DFT results

At the r²SCAN level, the point defect V_P^0 (next to 4 Ga) in Ga7AlN6P2 [Pm] (calculated in a cell of 32 atoms) shows an average outward breathing displacement of the defect's nearest neighbours of -0.209 Å and a maximum host-atom displacement of 0.409 Å.

According to r2SCAN+D3(BJ), a (10-10)-oriented Ca2Cu3Ga surface [P63/mmc] (13.8 Å slab) (remark: doubtful: it includes the strain energy of another functional's geometry) has a surface energy per unit area of 1.04 J/m².

At the PBEsol level, the (0001) surface of CoPt2Al4 [R-3m] (13.5 Å film) (remark: doubtful) shows a work function of 4.28 eV.

In experiments on MgF2 (P42/mnm), the bulk modulus is 101.6 GPa (rutile, isothermal, converted from adiabatic, ultrasonic). According to PBE0, rutile magnesium difluoride has a bulk modulus of 100 GPa.

According to r²SCAN, the point defect Al_P^0 (site 3 of 3) in Ga5AlP3Sb3 [Pmm2] (calculated in a cell of 24 atoms) has an average outward breathing displacement of the defect's nearest neighbours of 0.099 Å and a maximum host-atom displacement of 0.160 Å.

According to GAM, the point defect Fe_Ag in orthorhombic AgCNS [Pnnm] (1-in-8 replacement) has a cell spin magnetic moment of 3 μB and a largest atomic spin magnetic moment of 2.781 μB.

According to r²SCAN, B5N4As [I-4m2] has a calculated electronic band gap of 0.19 eV.

According to LDA, CaRh3O4 [Pm-3n] has a density of states within about 0.4 eV of the Fermi energy of 0.949 states/eV per atom.

At the HSE06 level, the point defect P_N in Ti3CAsN [P-3m1] (1-in-8 replacement) shows a density of states within about 0.4 eV of the Fermi energy of 0.279 states/eV per atom.

At the PBEsol level, the (110) surface of BaSrAgBi [F-43m] (5.7 Å film) (remark: doubtful) shows a work function of 2.78 eV.

In experiments on Co (β (HCP), P63/mmc), the mean surface energy is 2.1 J/m². At the EAM (force field) level, the (0001) surface of hcp Co [P63/mmc] (9.9 Å film) shows a surface energy per unit area of 2.31 J/m².

According to HSE06, the point defect Mg_Cu^0 (14-fold site) in Mg5RhCu4 [P4/mmm] (40 atoms per supercell, pure elements as reference) (remark: doubtful: it includes the strain energy of another functional's geometry) has a formation energy E_f of 0.59 eV.